DFT results

Formula & Space group & System & Method & Remark & Result \\
\hline
TaPtAl & F$\bar{4}$3m, no. 216 & Pt$_{\mathrm{Ta}}$[0], cell size N$_{atoms}$ = 24 & GGA-PBEsol & - & computed energy gap between occupied and unoccupied states 0.000 eV \\
MgV2P2O10 & C2/m & Fe substituting for V, 1 in 6 & HSEsol & - & computed energy gap between occupied and unoccupied states 1.656 eV; total spin magnetic moment of the cell 9 μ_B; maximum site-projected spin moment 3.112 μ_B \\
LiFeSiO$_4$ & Pc, no. 7 & V$_{\mathrm{O}}$[0] (site 3 of 4), cell size N$_{atoms}$ = 28 & HSE & - & computed energy gap between occupied and unoccupied states 1.891 eV; total spin magnetic moment of the cell 18 μ_B; maximum site-projected spin moment 4.003 μ_B \\
LiFeMoO4Cl & P21/m & - & HSE & - & computed energy gap between occupied and unoccupied states 2.652 eV; maximum site-projected spin moment 3.541 μ_B \\
Sc2In2Al3N7 & R-3m & P substituting for N (next to 3 Al and 3 Sc), 14.3% P & LAK & - & computed energy gap between occupied and unoccupied states 0.000 eV \\
stannite Cu2CdSnSe4 & I-42m & Nb substituting for Cu, 1 in 8 & HSE & doubtful: the moment doesn't fit the electron count, so bands are partly filled on this k-mesh & computed energy gap between occupied and unoccupied states 0.000 eV; total spin magnetic moment of the cell 0.750 μ_B; maximum site-projected spin moment 0.886 μ_B \\
SeO$_2$ & Pmc2$_1$, no. 26 & Ga$_{\mathrm{Se}}$ (site 2 of 2), 1 of 8 replaced & HSE06+D3(BJ) & - & computed energy gap between occupied and unoccupied states 3.181 eV; total spin magnetic moment of the cell 1 μ_B; maximum site-projected spin moment 0.836 μ_B \\
FeTi$_2$O$_5$ & P$\bar{1}$, no. 2 & V$_{\mathrm{O}}$[0] (next to 1 Fe and 3 Ti), cell size N$_{atoms}$ = 32 & r²SCAN & - & computed energy gap between occupied and unoccupied states 0.421 eV \\